DFT results

rock-salt HgSe (Fm-3m), started as I4/mmm; PET-OMat-S (machine-learned potential); relative energy (rocksalt phase = 0): 0.00 meV per atom
BiTe (P63/mmc); HSE06 hybrid DFT (remark: doubtful: it includes the strain energy of another functional's geometry); relative energy (rocksalt phase = 0): 202.7 meV per atom
YS (P63/mmc), wurtzite-type initial configuration; PET-OMat-S (machine-learned potential); relative energy (rocksalt phase = 0): 231.9 meV per atom
USb (P63/mmc), starting from the NiAs-type structure; GGA-PBEsol; relative energy (rocksalt phase = 0): 73.52 meV per atom; VRH Poisson's ratio: 0.319; longitudinal sound speed in the polycrystalline material: 3.230 km/s; vt (polycrystal): 1.665 km/s; Debye temperature from elastic wave velocities: 182.5 K
zinc-blende ZnSe (F-43m), sphalerite-type input structure; HSE06 hybrid DFT (remark: doubtful: it includes the strain energy of another functional's geometry); relative energy (rocksalt phase = 0): -329.7 meV per atom
alpha-GeS; PET-OMAD-S (machine-learned potential) (remark: doubtful: it includes the strain energy of another functional's geometry); relative energy (rocksalt phase = 0): -26.00 meV per atom
NpP (P-6m2); GGA-PBEsol; relative energy (rocksalt phase = 0): 271.9 meV per atom; VRH Poisson's ratio: 0.354; longitudinal sound speed in the polycrystalline material: 3.469 km/s; vt (polycrystal): 1.651 km/s; Debye temperature from elastic wave velocities: 199.9 K